Computed values

* TiNbN2 in P4/mmm, No. 123, (110) surface plane: r²SCAN adsorption energy E_ads of F at the r2SCAN level -1.99 eV
* GaZr4Sn3Te2Se2 in P-42m, No. 111, (110) surface plane, slab: large: r²SCAN adsorption energy E_ads of F at the r2SCAN level -2.50 eV
* Heusler Ru2TiAl in Fm-3m, No. 225, (110) surface plane, slab: large: r²SCAN adsorption energy E_ads of F at the r2SCAN level -1.38 eV
* Ni2IrPt2 in R-3m, No. 166, (0001) surface plane, slab: large: r²SCAN adsorption energy E_ads of F at the r2SCAN level 0.87 eV
* TaSiSb in P4/nmm, No. 129, (001) surface plane, slab: large: r²SCAN adsorption energy E_ads of F at the r2SCAN level -0.22 eV